| Compound | Symmetry | Method | Remark | net spin moment [μB/atom] |
|---|---|---|---|---|
| NiAs-type NiTe | P63/mmc | r²SCAN | the magnetic order is undecided | 0.0 |